First-principles data

## CaBe2PAs in I4mm
r2SCAN meta-GGA results
V/N: 16.6 Å^3/atom

## zinc-blende magnesium selenide, biaxial ε∥ = -1.5%, (110) plane
WC results
V/N: 25.8 Å^3/atom

## ordered YGa0.5Al0.5 in P4/mmm
PET-OMAD-S (machine-learned potential) results
incompressibility: 63 GPa

## ordered ZnYCuAs1.5P0.5 in Cm, biaxial ε∥ = -2%, (001) plane
HSE06 hybrid DFT results
V/N: 18.8 Å^3/atom